DFT results

Within r2SCAN+rVV10, Fm-3m TaC(100) on Pm-3m CuAu3(100) is found to have a work of separation W_sep of 2.22 J m-2, a shortest distance across the interface of 2.00 Å and a ΔΦ (TaC relative to CuAu3) of -1.39 eV.
Within r2SCAN+rVV10, rhombohedral LaCuO2(01-12)/tetragonal NaMgAs(001) is found to have a work of separation W_sep of 0.472 J m-2, a shortest distance across the interface of 2.28 Å and an interfacial dipole of 0.374 eV.
face-centered cubic Au(100)/tetragonal BaTiO3(100) was studied in r2SCAN+rVV10 (remark: this method failed a lab check: work of separation), where its work of separation W_sep equals 0.990 J m-2.
orthorhombic ZnCl2(100)/orthorhombic InI(001) was studied in r2SCAN+rVV10, where its work of separation W_sep equals 0.513 J m-2, its shortest distance across the interface equals 2.60 Å and its interfacial dipole equals 1.04 eV.